DFT results

Calculations on Ti3V2N5 (Immm) (-0.5% uniaxial strain along [100]) with GGA-PBEsol yield an average DOS within approximately ±0.2 eV of the Fermi level of 0.610 states/eV per atom, a strain-induced change in total energy of 0.312 meV atom⁻¹ and a uniaxial stress σ (positive in tension) of -2.131 GPa.
With MACE-MPA-0 (machine-learned potential), we obtain for Y4PO4Cl (P2/m) a B_0 of 94 GPa.
With GGA-PBEsol, we obtain for PbTiN2 (P4/nmm) (-1.2% biaxial strain in the (100) plane) a theoretical band gap E_g of 0.00 eV.
With GGA-PBE, we obtain for Al2InPAs2 (Imm2) (+2.4% isotropic strain within the (010) plane) an average volume per atom of 25.2 Å^3/atom.
Calculations on Cr5NbB3 (Pmma) with GGA-PBE yield an a of 10.04 angstrom, a unit cell dimension b of 2.988 angstrom and a unit-cell parameter c of 6.143 angstrom.
With GGA-PBE, we obtain for γ-tin(IV) nitride (applied [110]–[001] shear of +3.6%) an average distance from each atom to its closest neighbor of 2.143 angstrom, a minimum distance from N to its nearest neighbors of 2.104 angstrom and a largest N–ligand distance in the first coordination shell of 2.209 angstrom.
With GGA-PBEsol, we obtain for Zn6Cd2S5Se3 (P3m1) (+0.5% isotropic strain within the (11-20) plane) a perpendicular strain ε_⊥ along the (11-20) normal of -0.454 %.
Calculations on Pb2TeS (Fmmm) (at p = 4 GPa) with GGA-PBEsol yield an average DOS within approximately ±0.2 eV of the Fermi level of 0.342 states/eV per atom.